Computed values

CrFe2ScN (P4/mmm) by GAM → computed band-gap energy 0.0 eV
Au$_{4}$MnHf (C2/m), +4.5% [010]/[100] shear strain by PET-OMat-S (machine-learned potential) → lowest zone-center optical phonon frequency (negative if imaginary) 63.29 cm⁻¹
ordered Ta$_{1.5}$Nb$_{1.5}$Ir (R32) by HSEsol+SOC → computed band-gap energy 0.0 eV
NaLi2N (I-4m2) by MACE-MPA-0 (machine-learned potential) → bulk modulus B$_{0}$ 28 GPa